Simulation summary

| formula | symmetry | theory | result |
|---|---|---|---|
| intermetallic YRh6In5 | Cmmm | DFT-r2SCAN | yttrium 4d occupation number per atom 2.1; occupied Y 4d band center relative to the Fermi level -3.17 eV; rhodium 4d occupation number per atom 8.5; occupied Rh 4d band center relative to the Fermi level -2.51 eV; indium 5s occupation number per atom 1.0; occupied In 5s band center relative to the Fermi level -6.84 eV |
| vanadium nickel germanide (VNi15Ge4) | P4/mmm | DFT-r2SCAN | vanadium 3d occupation number per atom 3.9; occupied V 3d band center relative to the Fermi level -3.12 eV; nickel 3d occupation number per atom 8.9; occupied Ni 3d band center relative to the Fermi level -2.22 eV; germanium 4s occupation number per atom 1.5; occupied Ge 4s band center relative to the Fermi level -10.01 eV |
| barium silver oxide (BaAg2O4) | I41/a | DFT-r2SCAN | silver 4d occupation number per atom 9.1; occupied Ag 4d band center relative to the valence band maximum -4.07 eV; barium 5p occupation number per atom 5.9; occupied Ba 5p band center relative to the valence band maximum -10.18 eV; oxygen 2p occupation number per atom 5.0; occupied O 2p band center relative to the valence band maximum -2.08 eV |
| V5B2As | I4/mcm | DFT-r2SCAN | arsenic 4p occupation number per atom 3.7; occupied As 4p band center relative to the Fermi level -5.09 eV |